Calculated properties

r2SCAN+rVV10 gives monoclinic (P21/c) Hf0.5Zr0.5O2 with La on 6.25% and Al on 6.25% of cation sites and compensating vacancies on 3.12% of O sites (relaxed lattice parameters and positions (zero stress), one Hf14Zr14La2Al2O62 SQS, no configurational averaging) an effective coordination number of Al of 4.6, a mean bond length of Al of 1.894 Å, an effective coordination number of O of 3.2 and a mean bond length of O of 2.118 Å.
RPBE ΔSCF on r2SCAN+rVV10 geometries predicts that a surface Ru atom (bonded to 9 Ru, and to C of the adsorbate; level with the adsorbate-free surface's top heavy atom) beside the adsorbed product of the step aniline → NHPh* + H* (aniline dissociates at a bond to H) on bare Ru(0001) (coverage 0.99 per nm²) (remark: its lab check passed, but had no case like this; the product may have lower forms) has a core-level Ru 3d5/2 binding energy (from the Fermi level, calibrated to one measured line) of 279.75 eV and a core-level Ru 3d5/2 binding-energy shift (relative to the substrate's own line) of -0.24 eV.
scalar-relativistic PBE0 predicts that the Ga + Se system (two neutral atoms in free space) (vs. E_cm, classical scattering on the repulsive part of V(r), lowest state found) (remark: not checked against measurements) has a momentum-transfer cross section (at 100 eV) of 3.79 Å², a momentum-transfer cross section (at 300 eV) of 2.38 Å², a momentum-transfer cross section (at 1000 eV) of 1.35 Å² and a momentum-transfer cross section (at 3000 eV) of 0.693 Å².
r2SCAN+rVV10 gives P42/nmc-phase Hf0.5Zr0.5O2 whose cation sites are 3.12% Zn and whose O sites are 1.56% vacant, the vacancies compensating the dopant (relaxed lattice parameters and positions (zero stress), one Zr16Hf15ZnO63 SQS, no configurational averaging) a mean Bader charge of Zn of 1.36 e, a mean Bader charge of Hf of 2.73 e, a mean Bader charge of Zr of 2.70 e and a mean Bader charge of O of -1.36 e.
DFT-r2SCAN predicts that the Σ75 (7-51)[11-2] symmetric tilt grain boundary in diamond-cubic Si has a radius of the largest interstitial hole, to the nearest nucleus of 2.70 Å.
RPBE ΔSCF on r2SCAN+rVV10 geometries predicts that an O atom (bonded to C) of intact adsorbed CO on bare RuAl(110) surface (surface coverage 1.00 nm⁻²) (remark: its lab check passed, but had no case like this) has a core-level O 1s binding energy (from the Fermi level, calibrated to one measured line) of 531.74 eV.
optB88-vdW//r2SCAN+rVV10 predicts that an inhibitor layer of (diethylamino)trimethylsilane (bound by SiMe3(NEt2) + H* → SiC3H9* + C4H11N) on a-Al2O3 with a surface OH coverage of 7.2 per nm² (slab cell with a surface area of 1.11 nm²) (remark: r2SCAN+rVV10 missed its lab check on layers' densities and losses; one patch of a glass that a learned potential made; the slab has a lower form; this layer may not form) has a reaction energy per added molecule (from 0 to 0.9 per nm²) of -1.17 eV, a reaction energy per added molecule (from 0.9 to 1.8 per nm²) of -1.21 eV, a reaction energy per added molecule (from 1.8 to 2.7 per nm²) of -1.09 eV and a reaction energy per added molecule (from 2.7 to 3.6 per nm²) of -0.40 eV.
rev-vdW-DF2 gives nickel cluster (n = 3) on a monolayer WS2 support (most stable configuration found, no reaction with the surface) (remark: the same calculation in r2SCAN+rVV10 missed its lab check) a binding energy per atom against isolated adatoms (positive if bound) of 0.10 eV, an energy to detach one atom as an isolated adatom of 0.22 eV and an energy per atom relative to the bulk metal of 1.60 eV.
HSE06 on r2SCAN geometries predicts that an O atom (bonded to 3 In and 1 Zn at 2.06 to 2.39 Å) in amorphous 4:1:1 indium-gallium-zinc oxide (pristine structure from quench run 2) (remark: such values missed their lab check; a learned potential made the glass) has a quadrupole coupling C_Q of ¹⁷O of 3.31 MHz.
rev-vdW-DF2//r2SCAN+rVV10 predicts that (benzene)(1,3-cyclohexadiene)ruthenium adsorbed on a-Ta2O5 with a surface OH coverage of 4.7 per nm² (slab cell with a surface area of 1.27 nm²) (remark: not checked against measurements; one patch of a glass that a learned potential made; the slab has a lower form) has a molecular adsorption energy (negative if bound) of -1.07 eV.
ωB97M-V//ωB97X-D3(BJ) gives the silyl-transfer reaction AlF3 + SiH2Cl2 → Al(SiHCl2)F2 + HF in the gas phase (remark: not checked against measurements; the saddle lies below the separated products) an activation enthalpy at 298 K (from separated reactants, singlet path) of 168.5 kJ/mol.
DFT-HSE06 predicts that Ti6O [P-31c] (r²SCAN geometry) has a mean Fermi velocity of 3.19 ×10⁵ m/s.
DFT-HSE06 predicts that antimony incorporated on the nitrogen sublattice in β-Si3N4 [P63/m] (charge -3, spin 1/2, on the N site with 3 Si at a mean 1.74 Å, about C1 symmetry, nucleus: Si with 3 N at 1.78 to 1.84 Å and 1 Sb at 2.49 Å, 2.49 Å from the atom with the most spin) (remark: this charge is never the stable one; the isotropic part lacks core polarization) has a principal ²⁹Si hyperfine value (smallest in size) of -65.3 MHz, a principal ²⁹Si hyperfine value (middle in size) of -75.0 MHz and a principal ²⁹Si hyperfine value (largest in size) of -114 MHz.
r2SCAN+rVV10 predicts that a gain peak (mostly the O-H stretch of hydrogen-bonded OH bonded to Si) in the infrared difference spectrum (after less before, reacting groups only, field normal to the surface, 20 cm-1 line width) of the step O-H* + O-MoCl4* → (O)2MoCl3* + HCl (earlier: MoCl5 binds at O-H and loses Cl as HCl) on OH-terminated amorphous SiO2 (4.1 OH nm⁻²) (A_cell = 1.5 nm²) (remark: not checked against measurements; one small patch, and a learned potential made the glass; the product may have lower forms) has an infrared intensity gained (per cell, as that of one line of the same height) of 26 km/mol.
ωB97M-V/SMD//B3LYP-D4 predicts that the aqueous cleavage of the Si-C bond of SiF3-CH3 (a cluster model of a low-k organosilicate) by OH⁻ (4 further explicit waters, etchant at 1 mol/L, associative path) (remark: this method missed its lab check) has a gas-phase electronic part of the Gibbs energy barrier at 25 °C of 190.1 kJ/mol, a continuum solvation part of the Gibbs energy barrier at 25 °C of -36.0 kJ/mol, a zero-point part of the Gibbs energy barrier at 25 °C of -16.7 kJ/mol, a thermal enthalpy part of the Gibbs energy barrier at 25 °C of 0.1 kJ/mol and an entropic (-TΔS) part of the Gibbs energy barrier at 25 °C of -0.6 kJ/mol.
LC-ωPBE-D3(BJ)/SMD//B3LYP-D4 gives the aqueous cleavage of the Si-O bond of Si(CH2NH2)(OH)2-OSiH3 (a cluster model of a low-k film or a silane's monolayer) by OH⁻ (plus 3 explicit H2O, etchant conc. 1 M, proceeding associatively on a path other than the lowest found) (remark: this method missed its lab check) a Gibbs energy barrier at 25 °C (largest rise from the reactants or any minimum reached first) of 69.8 kJ/mol.
LAK on r2SCAN geometries gives a Ga atom (bonded to 4 O; 2.39 Å from the defect) at interstitial H (charge -1; as H on metal; nearest metals Ga at 1.7 Å, Zn at 1.9 Å, Ga at 2.4 Å, Ga at 2.6 Å and Ga at 3.2 Å) in amorphous InGaZnO4 (cooled at 3 K/ps) (remark: such values missed their lab check; a learned potential made the glass; usually not the lowest form at this charge) a quadrupole coupling C_Q of ⁷¹Ga of 30.9 MHz.
optB88-vdW//rev-vdW-DF2 predicts that the dissociation of adsorbed NO into adsorbed N and O on Cu(111) (remark: the same calculation in rev-vdW-DF2 missed its lab check) has an activation barrier from the adsorbed reactant of 1.51 eV.
DFT-r2SCAN gives wurtzite Zn0.67Mg0.33O:Ti with 2.08% cation-site substitution and 2.08% of cation sites vacant for charge compensation (fully relaxed, single Zn30Mg16TiO48 SQS, single domain) (remark: not checked against measurements) a piezoelectric constant e33 of 1.40 C/m², a piezoelectric constant e31 of -0.57 C/m², a piezoelectric constant e15 of -0.42 C/m² and a piezoelectric constant e31,f of a clamped film of -1.37 C/m².
RPBE on r2SCAN+rVV10 geometries predicts that single Sc adatom on a free-standing pristine 1H-WSe2 monolayer (remark: the same calculation in r2SCAN+rVV10 missed its lab check) has a binding energy (at its deepest site, against the free atom, positive if bound) of 0.91 eV and an energy relative to the free atom (at the transition state for passing through) of 0.86 eV.
r2SCAN+rVV10 gives the reaction Si-N + HF → Si-F + H-N of one molecule with one Si-N bond in glassy Hf2Si2O5N2 (lowest identified by screening such bonds) (remark: this method missed its lab check on reaction energies; a learned potential made the glass; the search is unsure in glasses with a metal) a reaction energy (from the free gas and the empty glass, negative if favourable) of -2.62 eV.
PBE0-D3(BJ) predicts that the gas-phase reaction In(OEt)3 + H2O → In(OH)(OEt)2 + EtOH (remark: not checked against measurements) has a reaction enthalpy at 298 K of 1.6 kJ/mol and a reaction entropy at 298 K and 1 bar of 26 J/(mol K).
DFT-r2SCAN predicts that interstitial O in non-crystalline In-Zn oxide of metal ratio In:Zn = 1:2 (at a site where it rests at charge 0 as a peroxide ion, with O bonded to Zn at 1.94 Å, In at 2.29 Å, In at 2.55 Å, and O bonded to Zn at 1.99 Å, In at 2.18 Å) (remark: a learned potential made the glass; not checked against measurements, and a related check on crystals missed; one site in one model) has a transition level above valence band (0/-2) of 0.15 eV.
ωB97M-V without VV10//ωB97X-D3(BJ) predicts that gaseous WH2F3 (name: trifluorodihydridotungsten) has a dipole moment of 0.66 D.